DFT results

ωB97X-D3(BJ) run on the product complex of the gas-phase ligand exchange WH3(O)F + AlH3 → WH4(O) + AlH2F, singlet finished: Al-F bond distance (bond that forms during the reaction) = 1.65 Å, Al-F MBO (bond formed on reaction) = 1.10
ωB97X-D3(BJ) run on exit-channel complex of the gas-phase Ru(CH3)F4 + Al(CH3)3 → Ru(CH3)2F3 + Al(CH3)2F ligand exchange, quartet state finished: Al-F bond distance (bond that forms during the reaction) = 1.68 Å, Al-F MBO (bond formed on reaction) = 0.93